DFT results

compound & case & theory & result & expt. \\
\hline
fluorite-type PtIn$_{2}$ & - & r²SCAN & room-temperature resistivity 5.8 μΩ-cm & - \\
iridium & - & r²SCAN & room-temperature resistivity 4.7 μΩ-cm & resistivity 5.1 μΩ cm (fcc, 293 K) \\
antifluorite magnesium germanide & lattice fixed to that of Mg$_{2}$Si & HSE06+D3(BJ) & calculated E$_{g}$^dir 1.876 eV & unstrained Mg2Ge (Fm-3m): smallest direct gap 1.64 eV \\
delta′-niobium nitride & +2% biaxial strain parallel to (0001), zero out-of-plane strain & SevenNet-0 (machine-learned potential) & E$_{strain}$ 18.18 meV per atom; ⟨σ$_{∥}$⟩ (tension positive) 13.16 GPa & - \\